At the rev-vdW-DF2//r²SCAN+rVV10 level, the reaction Ru(cymene)(chd·H)* + H2 → RuH(cymene)* + chd·H2 on non-crystalline HfO2 (OH coverage 6.7 nm⁻²) carrying the adduct of O-H* + Ru(cymene)(chd) → O-Ru(cymene)(chd·H)* (supercell area of 1.19 nm²) (remark: not checked against measurements; a lower path may exist; an unconfirmed saddle; one patch of a glass that a learned potential made) shows an activation barrier (from the adsorbed state) of 1.23 eV and a transition-state energy (relative to the separated reactants) of 1.12 eV.